Simulation summary

compound; space group; case; method; remark; result
Ag2 Ge1 O6 Te1; R3; species: O2; DFT-r2SCAN; -; "decomposition energy per O2 released 1.55 eV per molecule; first-step weight loss due to O2 release 4.3 %"
Ba2 Bi2 O5; P2_1/c; -; DFT-r2SCAN; -; "decomposition energy per O2 released 5.05 eV per molecule; first-step weight loss due to O2 release 2.1 %"
alpha-Sn2P2O7; P2_1/c; -; DFT-r2SCAN; the crystal is unstable; decomposition energy per O2 released 6.37 eV per molecule
Bi1 La3 O6; R-3; -; DFT-r2SCAN; the crystal is unstable; decomposition energy per O2 released 3.90 eV per molecule
ZrSnO4; P2/c; -; DFT-r2SCAN; the crystal is unstable; decomposition energy per O2 released 5.37 eV per molecule